Calculated properties

* NaSmSe2 (space group R-3m): DD-RSH-CAM (remark: 4f levels left out) calculated VBM–CBM gap 3.01 eV
* trigonal Mn2MgSb2 (space group P-3m1): r2SCAN V/N 24.1 Å³ per atom
* triclinic Hg3Sb2F12 (space group P-1): the Bethe-Salpeter equation (on r²SCAN's bands) Bethe-Salpeter binding energy E_b of the first singlet exciton 0.869 eV, energy of the first bright exciton relative to the lowest singlet exciton 0.000 meV, E(first non-dark singlet) − E(S_1) 0.000 meV, total oscillator strength of the lowest bright exciton 3.97 per nm³, lowest bright exciton oscillator strength for optimally polarised light 11.9 per nm³, E(S_1) − E(T_1) 538.7 meV
* hexagonal Mo3CsS3 (space group P63/m), wavelength: 633, thickness: 10: r²SCAN+rVV10, from the optical spectrum Drude plasma energy ħω_p 1.77 eV